First-principles data

We ran r²SCAN+rVV10 on KCuSe in P6_3/mmc, hexagonal and found that its formation energy is -0.80 eV atom⁻¹.
When galenobismutite (PbBi2S4) is calculated with r²SCAN+rVV10, the formation energy is -0.52 eV atom⁻¹.
We ran r2SCAN on Zr4TaN4 in I4/m and found that its formation energy is -1.66 eV atom⁻¹.
When TiGeO4 in I4_1md, tetragonal is calculated with HSE06, the formation energy is -2.40 eV atom⁻¹.
We ran r²SCAN+rVV10 on CdClF in P4/nmm, tetragonal and found that its formation energy is -1.92 eV atom⁻¹.
We ran r2SCAN on LiMgZr in P4/nmm, tetragonal and found that its formation energy is -0.02 eV atom⁻¹.
We ran r²SCAN+D4 on Sb2AsS2 in C2/m, monoclinic and found that its formation energy is -0.22 eV atom⁻¹.
We ran r2SCAN on Pd5P2 in C2/c, monoclinic and found that its formation energy is -0.49 eV atom⁻¹.
When Y3GeTe2 in Immm, orthorhombic is calculated with r²SCAN+rVV10, the formation energy is -1.51 eV atom⁻¹.
When CdAl4Sb4S in Cm, monoclinic is calculated with r²SCAN+rVV10, the formation energy is -0.36 eV atom⁻¹.
When Mn3Ir5 in Cmmm, orthorhombic is calculated with r2SCAN, the formation energy is -0.33 eV atom⁻¹.
When Lu11Ge10 in I4/mmm, tetragonal is calculated with r2SCAN, the formation energy is -0.88 eV atom⁻¹.